DFT results

The (010) surface of intermetallic ZrTi4Ir [C2/m] (6.7 Å slab) was studied in SG4 (remark: doubtful: it includes the strain energy of another functional's geometry), where its surface formation energy equals 2.07 J/m2.
A neutral La vacancy (9-fold site) in La8Ge5Sb [I-4] (28-atom host supercell) was studied in r2SCAN meta-GGA (remark: doubtful), where its mean density of states in a window of roughly ±0.4 eV centred on E_F equals 0.495 states/eV per atom.
Zn3AlGa4 [R-3m] was studied in DFT (PBEsol), where its mean density of states in a window of roughly ±0.4 eV centred on E_F equals 0.350 states/eV per atom and its max. Γ phonon freq. (computed cell) equals 273.2 1/cm.
Within HSE06 hybrid DFT, the (010) surface of ordered Mg0.5Cd0.5S [Pmmn] (7.9 Å slab) is found to have an average nearest-neighbor distance of 2.599 Å, a distance between the top and bottom atomic planes of the slab of 5.424 Å and a closest atom–atom distance of 2.495 Å.
The (010) surface of strontium tin sulfide (SrSnS2) [Cm] (11.7 Å slab) was studied in DFT-LDA (remark: doubtful: it includes the strain energy of another functional's geometry), where its surface formation energy equals 0.34 J/m2.
Within optB88-vdW, the (010) surface of intermetallic IrIn3 [Cmcm] (9.6 Å slab) is found to have a work function φ of 4.19 eV.
Within HSE06 hybrid DFT, B substituting for C (site 1 of 2) in Zr8Al2C3N3 [P-3m1] (1 in 9) is found to have a mean density of states in a window of roughly ±0.4 eV centred on E_F of 0.235 states/eV per atom.
Ag2CdSiS4 [I-42m] was studied in r²SCAN+SOC, where its m_e* equals 0.21 m_0.